Calculated properties

tetragonal MgCdS2 (space group P4/mmm), at 3 GPa / r2SCAN / volume per atom: 18.5 Å^3/atom